Computed values

wurtzite aluminum nitride in P6_3mc, #186, complex of a germanium-on-aluminum substitution and a native nitrogen interstitial, charge +1, spin 1/2, about Cs symmetry, nucleus: Al with 4 N at 1.86 to 1.88 Å, 1.88 Å from the atom with the most spin
functional: r2SCAN on HSE06 geometries
quadrupole coupling eQVzz/h of ²⁷Al: 8.83 MHz
net spin on the atom (in its Voronoi cell): 0.005 electrons

ferroelectric orthorhombic hafnium oxide, zirconium-on-hafnium substitution, charge -1, spin 1/2, about C1 symmetry, nucleus: Hf with 7 O at 2.05 to 2.23 Å, 3.39 Å from the atom with the most spin
functional: DD-PBE0 on HSE06 geometries
remark: the electron may be partly the host's own
net spin on the atom (in its Voronoi cell): 0.031 electrons

O interstitial near the amorphous HfO2/amorphous In2O3 interface, 2.3 Å into amorphous In2O3 from interface 2, bonded to 1 In + 1 O at charge +2 and to 3 In at charge -2, EF at the VBM of amorphous In2O3, vs O2 molecules
functional: r2SCAN
remark: one site in one model; not converged with the cell's size; not checked against measurements
formation energy (charge +1): 0.46 eV

the aqueous cleavage of the Si-N bond of Si(OH)3-NHSi(OH)3 (a cluster model of silicon nitride) by OH⁻ with N(CH3)4⁺, 3 further explicit waters, etchant at 1 mol/L, its parts already together, associative path
functional: r2SCAN-D4/SMD//B3LYP-D4
remark: this method missed its lab check; the change with temperature is unreliable; ωB97M-V's Si-N barriers are far below those from measured etch rates
log10 of the Eyring rate per bond in s⁻¹ (80 °C, 1 mol/L of preassociated etchant): 5.4

clean (0001)-oriented α-Al2O3 surface, Cl atom (in Cl4Nb; bonded to Nb; one of 2 alike) of reacted NbCl5 (split into Cl4Nb (on Al and O) and Cl (on Al)), surface coverage 0.73 nm⁻²
functional: HSE06 ΔSCF on r2SCAN+rVV10 geometries
remark: not checked against measurements; other products may be lower
core-level Cl 2p3/2 binding-energy shift (relative to Cl bonded to Nb in gaseous NbCl5, a mean over 5 such atoms): -2.24 eV

reaction Ru(chd)(CO)3* → Ru(CO)3* + chd* on Al-terminated RuAl(100) precovered with 4.3 C2H5 per nm², 1.61 nm² cell, chd: 1,3-cyclohexadiene
functional: optB88-vdW//rev-vdW-DF2
remark: the same calculation in rev-vdW-DF2 missed its lab check on clean surfaces' barriers
activation barrier from the adsorbed reactant: 0.78 eV

outward hopping of N atoms at the NiSi(010) surface with Ni/Si termination, lattice setting b < a < c, 1.7 × 10¹⁴ N atoms/cm², initial state the most stable site at depth ≤ 2.15 Å, final state the most stable surface site
functional: r2SCAN+rVV10 on rescaled rev-vdW-DF2 geometries
remark: not checked against measurements; a host atom moved far off its site; metastable, as a structure with a displaced host atom lies lower; a whole plane shifted sideways, so it may depend on the slab's size
overall barrier (without zero-point energy): 0.11 eV

short-circuited RhAl(110)/wurtzite AlN(0001)/RhAl(110) capacitor, 8 cation planes thick, CsCl-type RhAl strained to fit the film, abrupt single-domain model, polarized from bottom to top, with one N moved from the film's outermost layer into the electrode at the top interface, one per 83 Å², neutral cell, planes counted from the interface that the polarization points away from
functional: r2SCAN+rVV10
remark: not checked against measurements; the electrode is strained by up to 6.4%
mean cation Bader charge in cation plane 7: 2.34 e
mean cation Bader charge in cation plane 8: 2.13 e